Simulation summary

| Formula | Symmetry | System | Theory | Remark | A$_{iso}$(⁵⁷Fe) [MHz] | ⁵⁷Fe dipolar hyperfine parameter A$_{dip}$ (A∥ = A$_{iso}$ + 2A_dip) [MHz] |
|---|---|---|---|---|---|---|
| wurtzite AlN | P6$_3$mc | Fe incorporated on the Al sublattice (Fe$_{\mathrm{Al}}$), charge 0, spin 5/2, about C3v symmetry, nucleus: Fe with 4 N at 1.95 to 1.97 Å, part of the defect and with the most spin | hybrid DFT (HSE06) | transition-metal guests' couplings missed their lab check; the orbital term is left out, and may be large | -15.2 | 0.03 |
| β-Ga$_2$O$_3$ | C2/m | Fe–Li defect pair (Fe$_{\mathrm{Ga}}$–Li$_{\mathrm{Ga}}$), charge -2, spin 5/2, on the Ga site with 6 O at a mean 2.00 Å and the Ga site with 6 O at a mean 2.00 Å, about C1 symmetry, nucleus: Fe with 6 O at 1.86 to 2.24 Å, part of the defect and with the most spin | r²SCAN on HSE06 geometries | transition-metal guests' couplings missed their lab check; the orbital term is left out, and may be large | -16.6 | 0.13 |